Computed values

Task: estimate the r2SCAN+rVV10 result for NiB(110)/monoclinic HfO₂(111) (remark: this method failed a lab check: work of separation).
Answer: W_sep 1.35 J/m²

Q: What does r2SCAN+rVV10 give for P4/nmm TmOI(001) on P4/nmm BaHfN2(001)?
A: The W_sep is 0.29 J/m², the minimum atom–atom distance between film and substrate is 3.67 Å and the interface dipole is 0.45 eV.

Task: estimate the r2SCAN+rVV10 result for Cu₃Au(100)/YP(100).
Answer: W_sep 2.12 J/m², minimum atom–atom distance between film and substrate 2.38 Å and Φ(Cu₃Au) − Φ(YP) 0.62 eV

Q: What does r2SCAN+rVV10 give for ZnSe(100)/Sr₂Si(001)?
A: The W_sep is 1.29 J/m², the minimum atom–atom distance between film and substrate is 2.37 Å and the interface dipole is 1.61 eV.

Q: What does r2SCAN+rVV10 give for a Cu(111)/tungsten carbide-structured MoC(10−11) stack?
A: The W_sep is 3.19 J/m², the interfacial work of adhesion (bounded above by 2γ of the metal) is 3.19 J/m², the contact angle is 44 degrees and the interface spacing is 2.12 Å.

Task: estimate the r2SCAN+rVV10 result for P-6m2 NbN(10-10) on Pa-3 PdSb2(100).
Answer: W_sep 0.98 J/m², minimum atom–atom distance between film and substrate 2.14 Å and Φ(NbN) − Φ(PdSb₂) 0.97 eV

Q: What does r2SCAN+rVV10 give for HoS(100)/Bi₂Al₄O₉(010) (remark: this method failed a lab check: work of separation)?
A: The W_sep is 1.14 J/m².

Task: estimate the r2SCAN+rVV10 result for NiSb₂(010)/TiGa₃(112).
Answer: W_sep 1.57 J/m², minimum atom–atom distance between film and substrate 2.61 Å and Φ(NiSb₂) − Φ(TiGa₃) 0.55 eV